| crystal | case | functional | remark | result |
|---|---|---|---|---|
| a Si dangling bond (backed by two O and one Si) near the interface of SiO2 on Si(110) | 1.4 Å into the amorphous SiO2 from interface 1, total charge 0, reaction: Si-H + HF → Si-F + H2 | RPBE + transition-state theory with a kT/h prefactor | one path at one site in one model; not checked against measurements | log10(k<sub>forward</sub> [s⁻¹]), ZPE included, at 125 °C -4.1; log10(k<sub>forward</sub> [s⁻¹]), ZPE included, at 400 °C 3.1 |
| a Si dangling bond (backed by three N) near the interface of Si3N4 on the polar faces of GaN | 1.0 Å into the amorphous Si3N4 from interface 2, the N face, (000-1), of GaN against Si3N4, total charge 0, reaction: Si-H + H′2 → Si-H′ + HH′ | r²SCAN+rVV10 + transition-state theory with a kT/h prefactor | one path at one site in one model; not checked against measurements | log10(k<sub>forward</sub> [s⁻¹]), ZPE included, at 125 °C -8.2; log10(k<sub>forward</sub> [s⁻¹]), ZPE included, at 400 °C 0.6; log10 of the ZPE-corrected reverse rate constant in s⁻¹ at 125 °C -17.9; log10 of the ZPE-corrected reverse rate constant in s⁻¹ at 400 °C -5.1 |